* methylated amorphous SiO2 (a model of SiOCH), with 2.8 Si-CH3 and 1.4 OH per nm², reaction O-[C3H9Si]* + AlHMe2 → O-AlHMe* + [C3H9Si]Me (AlHMe2 = hydridodimethylaluminium) at a full inhibitor layer of (dimethylamino)trimethylsilane (bound by SiMe3(NMe2) + H* → SiC3H9* + C2H7N; 0.7 per nm²), 1.45 nm² cell: optB88-vdW//r2SCAN+rVV10 (remark: not checked against measurements; one patch of a glass that a learned potential made; the slab may have a lower form) transition-state level, with the zero of energy at the separated reactants 0.43 eV, energy barrier with respect to the adsorbed state 1.35 eV, E(adsorbed products) − E(separated reactants) -0.83 eV, reaction energy between isolated reactants and isolated products -0.35 eV
* bare tungsten(110), reaction [C5H7O2]* + WF6 → F* + [C5H7O2]WF5* at a full inhibitor layer of acetylacetone (enol) (bound by Hacac → C5H7O2* + ½ H2; 2.7 per nm²), A = 1.48 nm², P = 10 Pa: transition-state theory on r2SCAN+rVV10 (remark: not checked against measurements; the adsorbed precursor is ionized, so this holds only at about one per cell; with estimated vibrations) Arrhenius activation energy of the reaction from the adsorbed state at 400 °C 1.38 eV, log₁₀ of the Arrhenius prefactor for the surface reaction starting from the adsorbed state, in s⁻¹, at 400 °C 11.0, base-10 logarithm of the unimolecular rate constant from the adsorbed state in s⁻¹ at 400 °C 0.7, log10 of forward reaction events per site per second at 400 °C, disregarding the reverse reaction -6.0
* a-HfO2 with a surface OH coverage of 6.7 per nm², reaction Si3H8 → SiH(SiH3)2* + H*, lateral cell area: 1.19 nm²: r2SCAN+rVV10 (remark: not checked against measurements; one patch of a glass that a learned potential made) E(adsorbed products) − E(separated reactants) 0.25 eV
* a-Al2O3 with a surface OH coverage of 7.2 per nm², diethylzinc adsorbed on a full inhibitor layer of aniline (bound by aniline + OH* → C6H6N* + H2O; 4.5 per nm²), A = 1.11 nm², P = 10 Pa: transition-state theory on ωB97M-V//r2SCAN+rVV10 (remark: not checked against measurements; one patch of a glass that a learned potential made; the slab has a lower form; with estimated vibrations) base-10 logarithm of the equilibrium fractional coverage of the intact adsorbate at 250 °C, without reactions -8.6
* bare Ru(0001), reaction C2H5S* + H2O → C2H6S + OH* at a full inhibitor layer of diethyl sulfide (bound by Et2S → C2H5S* + C2H5*; 2.5 per nm²), 1.57 nm² cell: r2SCAN+rVV10 (remark: this method missed its lab check on layers' densities and losses; the reference surface relaxed to a lower form) energy barrier with respect to the adsorbed state 1.20 eV, transition-state level, with the zero of energy at the separated reactants 0.66 eV, E(adsorbed products) − E(separated reactants) 0.57 eV, reaction energy between isolated reactants and isolated products 1.91 eV, byproduct desorption energy, E_des 1.35 eV
* β-Si3N4(0001) with 6.0 OH and 6.0 NH per nm², reaction O-[C4H12NSi]* + MoCl5 → O-MoCl4* + [C4H12NSi]Cl at a full inhibitor layer of bis(dimethylamino)dimethylsilane (bound by SiMe2(NMe2)2 + H* → SiC4H12N* + C2H7N; 2.0 per nm²), 1.50 nm² cell: HSE06-D3(BJ)//r2SCAN+rVV10 (remark: not checked against measurements; an unconfirmed saddle; its electronic state is in doubt; the slab has a lower form) transition-state level, with the zero of energy at the separated reactants 3.24 eV, energy barrier with respect to the adsorbed state 3.83 eV
* bare TiN(100) surface, reaction MoO2Cl2 → MoO2Cl* + Cl* at a full inhibitor layer of 1,3-diisopropylimidazol-2-ylidene (bound by IiPr → C9H15N2* + ½ H2; 1.7 per nm²), less one molecule per cell,, A = 1.78 nm², P = 10 Pa: transition-state theory on rev-vdW-DF2//r2SCAN+rVV10 (remark: not checked against measurements; its electronic state is in doubt; the product can fall back, so it assumes a further step that takes 1 s; with estimated vibrations) log10 of the site-normalized net reaction rate in s⁻¹ at 250 °C, with competing channels neglected -5.2, log10 of the site-normalized net reaction rate in s⁻¹ at 400 °C, with competing channels neglected -3.8, log10 of the site-normalized net reaction rate in s⁻¹ at 550 °C, with competing channels neglected -2.9
* bare copper(111), reaction Hf(MeCp)2Me2 → Hf(MeCp)2Me* + Me* (Hf(MeCp)2Me2 = dimethylbis(methylcyclopentadienyl)hafnium) at a full inhibitor layer of aniline (bound by aniline → C6H6N* + ½ H2; 5.4 per nm²), lateral cell area: 1.48 nm²: rev-vdW-DF2//r2SCAN+rVV10 (remark: not checked against measurements; a higher saddle may lie on the way; a surface atom is drawn up, over an unknown barrier; from a constrained structure, not a true saddle) transition-state level, with the zero of energy at the separated reactants 2.42 eV, energy barrier with respect to the adsorbed state 2.88 eV, change in transition-state energy on inhibition, inhibited minus uninhibited, most favourable site on each surface 2.44 eV
* Mo(110) surface covered by half a monolayer of oxygen on triply coordinated sites in a (2×1) pattern, reaction Hf(NEtMe)4 → C12H31HfN4* + H* (by C-H scission, on the surface's metal atoms; Hf(NEtMe)4 = tetrakis(ethylmethylamido)hafnium), A = 1.12 nm², P = 10 Pa: transition-state theory on rev-vdW-DF2//r2SCAN+rVV10 (remark: this method missed its lab check on sticking probabilities; assumes that the H is carried off; crowded by its periodic images; other bonds change too; with estimated vibrations) log10 of the site-normalized net reaction rate in s⁻¹ at 150 °C, with competing channels neglected 4.1, log10 of the site-normalized net reaction rate in s⁻¹ at 250 °C, with competing channels neglected 4.1, log10 of the site-normalized net reaction rate in s⁻¹ at 350 °C, with competing channels neglected 4.0, log10 of the site-normalized net reaction rate in s⁻¹ at 450 °C, with competing channels neglected 4.0
* wz-CoO(0001) with 5.7 bridging OH nm⁻², as a model of the native oxide on cobalt, reaction O-H* + Ru(tmm)(CO)3 → O-Ru(CO)3(tmm·H)* (Ru(tmm)(CO)3 = tricarbonyl(trimethylenemethane)ruthenium) at a full inhibitor layer of butylphosphonic acid (bound by BuPO3H2 → PC4H10O3* + H*; 2.8 per nm²), less one molecule per cell,, lateral cell area: 1.40 nm²: HSE06-D3(BJ)//r2SCAN+rVV10 (remark: not checked against measurements; the reference layer relaxed to a lower form) transition-state level, with the zero of energy at the separated reactants 0.84 eV, energy barrier with respect to the adsorbed state 1.82 eV, change in transition-state energy on inhibition, inhibited minus uninhibited, most favourable site on each surface 0.47 eV, E(adsorbed products) − E(separated reactants) -0.34 eV